With LAK on r²SCAN geometries, we obtain for a Zn atom (bonded to 4 O at 1.87 to 2.20 Å) in amorphous Ga-Zn-O with Ga:Zn = 1:2 (defect-free, melt-quenched sample 6) (remark: such values missed their lab check; a learned potential made the glass; the sign means little, as η is near 1) an electric quadrupole interaction constant C_Q(⁶⁷Zn) of -40.1 MHz.
Calculations on a Zn atom (neighbours O at 1.94, 2.01 and 2.03 Å; H at 1.55 Å; nearest metal In at 2.91 Å; 1.55 Å from the defect) at interstitial H (charge -1; as H on metal; nearest metals Zn at 1.5 Å, Zn at 1.8 Å, Zn at 1.9 Å, Zn at 2.9 Å and Zn at 3.4 Å) in amorphous indium gallium zinc oxide with an atomic ratio of In:Ga:Zn = 2:1:3 with HSE06 on r²SCAN geometries (remark: such values missed their lab check; a learned potential made the glass; usually not the lowest form at this charge; includes a lasting rearrangement of the glass) yield an electric quadrupole interaction constant C_Q(⁶⁷Zn) of 21.8 MHz and an EFG asymmetry parameter η of 0.77.
Calculations on a Zn atom (bonded to 5 O; 3.33 Å from the defect) at an O vacancy holding one H (charge -1; as H on metal; the missing O was bonded to 1 In, 2 Ga and 1 Zn; nearest metals In at 1.6 Å, Ga at 2.0 Å, Ga at 2.1 Å, Zn at 2.7 Å and Ga at 3.5 Å) in amorphous indium gallium zinc oxide with an atomic ratio of In:Ga:Zn = 2:3:1 with DFT (r2SCAN) (remark: such values missed their lab check; a learned potential made the glass; it may ionize in a larger cell; metals trap two of the electrons, and in HSE06 such forms are almost never as stable as charge +1) yield an electric quadrupole interaction constant C_Q(⁶⁷Zn) of 17.2 MHz and an EFG asymmetry parameter η of 0.60.
Calculations on a Zn atom (neighbours O at 1.93, 1.97 and 2.01 Å; H at 1.65 Å; nearest metal Zn at 2.77 Å; 1.65 Å from the defect) at interstitial H (charge -1; as H on metal; nearest metals Zn at 1.6 Å, Ga at 1.7 Å, Ga at 3.5 Å, In at 3.5 Å and In at 3.6 Å) in amorphous indium gallium zinc oxide with an atomic ratio of In:Ga:Zn = 1:1:2 with DFT (r2SCAN) (remark: such values missed their lab check; a learned potential made the glass; usually not the lowest form at this charge) yield an electric quadrupole interaction constant C_Q(⁶⁷Zn) of 9.0 MHz and an EFG asymmetry parameter η of 0.45.
Calculations on a Zn atom (bonded to 4 O at 1.93 to 2.10 Å) in amorphous Ga-Zn-O with Ga:Zn = 1:5 (defect-free, melt-quenched sample 4) with r²SCAN with semicore states (remark: such values missed their lab check; a learned potential made the glass) yield an electric quadrupole interaction constant C_Q(⁶⁷Zn) of 12.4 MHz.
With DFT (r2SCAN), we obtain for a Zn atom (bonded to 4 O; 3.61 Å from the defect) at interstitial H (charge -1; as a hydroxyl; nearest metals Zn at 2.4 Å, Ga at 2.6 Å, Zn at 2.6 Å, Ga at 2.7 Å and Zn at 2.8 Å) in amorphous indium gallium zinc oxide with an atomic ratio of In:Ga:Zn = 1:1:4 (remark: such values missed their lab check; a learned potential made the glass; the structure isn't a minimum in HSE06; it may ionize in a larger cell; metals trap two of the electrons, and in HSE06 such forms are almost never as stable as charge +1; includes a lasting rearrangement of the glass) an electric quadrupole interaction constant C_Q(⁶⁷Zn) of 39.7 MHz and an EFG asymmetry parameter η of 0.19.
Calculations on a Zn atom (bonded to 4 O; 3.22 Å from the defect) at interstitial H (charge -1; as a hydroxyl; nearest metals Zn at 2.7 Å, In at 2.7 Å, In at 3.1 Å, Zn at 3.2 Å and Ga at 3.3 Å) in amorphous indium gallium zinc oxide with an atomic ratio of In:Ga:Zn = 1:4:1 with LAK on r²SCAN geometries (remark: such values missed their lab check; a learned potential made the glass; metals trap two of the electrons, and in HSE06 such forms are almost never as stable as charge +1) yield an electric quadrupole interaction constant C_Q(⁶⁷Zn) of 17.7 MHz.
With LAK on r²SCAN geometries, we obtain for a Zn atom (bonded to 4 O; 3.88 Å from the defect) at an O vacancy holding one H (charge +1; as H on metal; the missing O was bonded to 4 Zn; nearest metals Zn at 1.8 Å, Zn at 2.1 Å, Zn at 2.7 Å, Zn at 2.8 Å and Ga at 3.5 Å) in amorphous indium gallium zinc oxide with an atomic ratio of In:Ga:Zn = 1:3:6 (remark: such values missed their lab check; a learned potential made the glass) an electric quadrupole interaction constant C_Q(⁶⁷Zn) of 17.3 MHz.
Calculations on a Zn atom (bonded to 4 O; 3.29 Å from the defect) at an O vacancy with one H 4.1 Å away (charge -1; as H on metal; the missing O was bonded to 2 In and 2 Zn; the metals nearest to the vacant site are Zn at 1.6 Å, In at 1.8 Å, In at 2.5 Å, In at 3.1 Å and Zn at 3.3 Å) in amorphous In-Zn-O with In:Zn = 1:1 with LAK on r²SCAN geometries (remark: such values missed their lab check; a learned potential made the glass; metals trap two of the electrons, and in HSE06 such forms are almost never as stable as charge +1) yield an electric quadrupole interaction constant C_Q(⁶⁷Zn) of 28.0 MHz.
With LAK on r²SCAN geometries, we obtain for a Zn atom (bonded to 4 O; 3.36 Å from the defect) at interstitial H (charge +1; as a hydroxyl; nearest metals Ga at 2.3 Å, Ga at 2.6 Å, In at 2.8 Å, Zn at 2.9 Å and In at 3.0 Å) in amorphous InGaZnO4 (cooled at 3 K/ps) (remark: such values missed their lab check; a learned potential made the glass; includes a lasting rearrangement of the glass) an electric quadrupole interaction constant C_Q(⁶⁷Zn) of 36.2 MHz.
With HSE06 on r²SCAN geometries, we obtain for a Zn atom (bonded to 4 O; 3.41 Å from the defect) at interstitial H (charge -1; as H on metal; nearest metals Ga at 1.6 Å, Ga at 1.7 Å, Ga at 2.8 Å, Ga at 3.0 Å and Ga at 3.1 Å) in amorphous Ga-Zn oxide (Ga:Zn = 5:1) (remark: such values missed their lab check; a learned potential made the glass; usually not the lowest form at this charge) an electric quadrupole interaction constant C_Q(⁶⁷Zn) of 14.2 MHz.
With LAK on r²SCAN geometries, we obtain for a Zn atom (bonded to 3 O and 1 H; to 4 O without the defect; 1.72 Å from the defect) at an O vacancy holding one H (charge -1; as H on metal; the missing O was bonded to 2 Ga and 1 Zn; nearest metals Ga at 1.2 Å, Ga at 1.8 Å, Zn at 2.1 Å, Ga at 3.4 Å and Ga at 3.7 Å) in amorphous Ga-Zn oxide (Ga:Zn = 1:1) (remark: such values missed their lab check; a learned potential made the glass; metals trap two of the electrons) an electric quadrupole interaction constant C_Q(⁶⁷Zn) of 16.0 MHz.